{"compound": "SnO2 (P42/mnm) with H on 3.12% of the O sites (1.7×10²¹ cm⁻³)", "system": "periodic array of neutral dopants, at the undoped r2SCAN lattice, no spin-orbit coupling", "method": "LAK on r²SCAN geometries", "remark": "not checked against measurements; the Fermi level is uncertain", "Fermi level above the conduction band edge [eV]": 1.029}
{"compound": "dissociation step cyclo[CH(O)CHCHCHCHCH]_ads → C6H6_ads + O_ads on the Mo(321) slab", "method": "RPBE//rev-vdW-DF2", "activation barrier from the adsorbed reactant [eV]": 0.20}
{"compound": "Ir", "space_group": "Fm-3m", "system": "substitutional Mg (MgIr)", "method": "r2SCAN", "relaxation volume (216-site supercell) [Å³]": 0.6, "distance from the defect atom to the nearest Ir atom [Å]": 2.73, "Bader charge of the Mg defect atom [e]": 1.65}
{"compound": "S substituting for Ni at the Σ3 (111)[1-10] symmetric tilt grain boundary in CsCl-type NiAl", "system": "1.76 solute atoms per nm²", "method": "PBEsol + Landauer transport", "remark": "the same calculation in r2SCAN missed its lab check on pure metals' clean boundaries; may not be converged", "specific resistance added to the clean boundary's [fΩ m²]": 0.424, "specific resistance [fΩ m²]": 1.10, "mean electron reflection probability [%]": 54.4, "Landauer conductance per area [×10¹⁵ S/m²]": 0.4933}
{"compound": "TiAl3", "space_group": "I4/mmm", "system": "C migration by the interstitial mechanism, at the highest saddle for diffusion within the (001) plane, C next to 4 Al and 2 Ti", "method": "r2SCAN", "vibrational energy ħω of C in the fixed host (lower of two modes across the path) [meV]": 33, "vibrational energy ħω of C in the fixed host (higher of two modes across the path) [meV]": 104}
{"compound": "gas-phase reaction SiH2(NHtBu)2 + HF → SiHF(NHtBu)2 + H2", "method": "transition-state theory on ωB97M-V//PBE0-D3(BJ)", "remark": "not checked against measurements; the barrier from the reactants' complex may be much higher", "log10 of the rate per molecule in s⁻¹ under 100 Pa of the co-reactant (200 °C)": -9.2, "log10 of the rate per molecule in s⁻¹ under 100 Pa of the co-reactant (300 °C)": -7.2, "log10 of the rate per molecule in s⁻¹ under 100 Pa of the co-reactant (400 °C)": -5.7}
{"compound": "lanthanum and niobium co-doped ZrO2, monoclinic P21/c polymorph, 6.25% and 6.25% of cation sites respectively", "system": "Zr28La2Nb2O64 SQS supercell, one configuration, matched to the polar phase's (001) plane at +2% biaxial strain, own lowest-energy orientation", "method": "r2SCAN", "remark": "not checked against measurements", "mean static permittivity (at fixed strain)": 22.7, "static permittivity normal to the film (at fixed strain, with its long axis in the film's plane and its twofold axis in the film's plane)": 26.3, "mean optical permittivity": 4.90, "lowest principal static permittivity (at fixed strain)": 18.1, "middle principal static permittivity (at fixed strain)": 22.8, "highest principal static permittivity (at fixed strain)": 27.3}
{"compound": "Ge solute at the (10-11)[1-210] symmetrical tilt grain boundary in hcp Ru", "system": "substitutional at a Ru site 1.9 Å from the GB plane, one solute per 0.66 nm²", "method": "r2SCAN", "remark": "this method missed its lab check", "segregation energy from a substitutional site in bulk Ru (negative if bound) [eV]": -0.12}